Simulation summary

NiVF6 (P-1)
functional: r2SCAN+U
site-averaged Ni spin moment (incl. induced contributions): 2 μB
site-averaged V spin moment (incl. induced contributions): 1 μB

FeIn2S4 (I-42m)
functional: r2SCAN+rVV10
site-averaged Fe spin moment (incl. induced contributions): 4 μB

K2Mn(SeO3)2 (R-3m)
functional: r2SCAN+U
site-averaged Mn spin moment (incl. induced contributions): 5 μB

thallium vanadium bromide (Tl4VBr7) (#12)
functional: r2SCAN+U+rVV10
site-averaged V spin moment (incl. induced contributions): 2 μB